First-principles data

Formula, Functional, Result
SrSb2O6 (10-12) [P-31m] on a SrO (100) [Fm-3m] substrate, r²SCAN+rVV10 with HSE06 band edges, VBO (SrSb2O6 relative to SrO) -1.81 eV; CBO (SrSb2O6 relative to SrO) -1.73 eV
Fm-3m NaI(110) on Pnma YAlO3(100), r²SCAN+rVV10 with HSE06 band edges, VBO (NaI relative to YAlO3) 1.54 eV; CBO (NaI relative to YAlO3) -1.35 eV
Ga2Te5 (121) [I4/m] on an InP (100) [F-43m] substrate, r²SCAN+rVV10 with HSE06 band edges, VBO (Ga2Te5 relative to InP) -0.327 eV; CBO (Ga2Te5 relative to InP) -0.214 eV
GaSb (110) [F-43m] on a C (110) [Fd-3m] substrate, r²SCAN+rVV10 with HSE06 band edges, VBO (GaSb relative to C) 0.345 eV; CBO (GaSb relative to C) -4.35 eV
BN (0001) [P6_3/mmc] on a GaN (0001)A [P6_3mc] substrate, r²SCAN+rVV10 with HSE06 band edges, VBO (BN relative to GaN) 2.20 eV; CBO (BN relative to GaN) 4.51 eV
HfO2 (101) [P4_2/nmc] on a CaZn2As2 (0001) [P-3m1] substrate, r²SCAN+rVV10 with HSE06 band edges, VBO (HfO2 relative to CaZn2As2) -4.14 eV; CBO (HfO2 relative to CaZn2As2) 0.946 eV
AlInN2 (100) [Pmc2_1] [wurtzite (11-20)] on an InN (10-10) [P6_3mc] substrate, r²SCAN+rVV10 with HSE06 band edges, VBO (AlInN2 relative to InN) -0.851 eV; CBO (AlInN2 relative to InN) 0.980 eV
"MgAl2Se4 (0001) [R-3m] on a WSe2 (0001) [P6_3/mmc] substrate, fit 2", r²SCAN+rVV10 with HSE06 band edges, VBO (MgAl2Se4 relative to WSe2) -0.213 eV; CBO (MgAl2Se4 relative to WSe2) 0.330 eV
SrTiO3 (100) [Pm-3m] on a CuScS2 (11-20) [P3m1] substrate, r²SCAN+rVV10 with HSE06 band edges, VBO (SrTiO3 relative to CuScS2) -2.55 eV; CBO (SrTiO3 relative to CuScS2) -1.06 eV
"BiTaO4 (110) [Pnna] on an AlN (10-10) [P6_3mc] substrate, fit 2", r²SCAN+rVV10 with HSE06 band edges, VBO (BiTaO4 relative to AlN) -0.772 eV; CBO (BiTaO4 relative to AlN) -2.20 eV
GeTe (100) [Fm-3m] on a NaBr (100) [Fm-3m] substrate, r²SCAN+rVV10 with HSE06 band edges, VBO (GeTe relative to NaBr) 3.03 eV; CBO (GeTe relative to NaBr) -2.03 eV
Sc2S3 (001) [Fddd] on a PtS (101) [P4_2/mmc] substrate, r²SCAN+rVV10 with HSE06 band edges, VBO (Sc2S3 relative to PtS) -0.495 eV; CBO (Sc2S3 relative to PtS) -0.130 eV
I4/mmm SnF4(001) on P31c Ge3N4(10-10), r²SCAN+rVV10 with HSE06 band edges, VBO (SnF4 relative to Ge3N4) -3.35 eV; CBO (SnF4 relative to Ge3N4) -1.63 eV
MgBr2 (0001) [P-3m1] on a SnO (001) [P4/nmm] substrate, r²SCAN+rVV10 with HSE06 band edges, VBO (MgBr2 relative to SnO) -3.55 eV; CBO (MgBr2 relative to SnO) 1.67 eV
KH (110) [Fm-3m] on an YScO3 (001) [Pnma] substrate, r²SCAN+rVV10 with HSE06 band edges, VBO (KH relative to YScO3) 0.425 eV; CBO (KH relative to YScO3) -1.37 eV
C2/m In2Si2O7(110) on P-3m1 Hf2N2S(01-11), r²SCAN+rVV10 with HSE06 band edges, VBO (In2Si2O7 relative to Hf2N2S) -3.52 eV; CBO (In2Si2O7 relative to Hf2N2S) -0.494 eV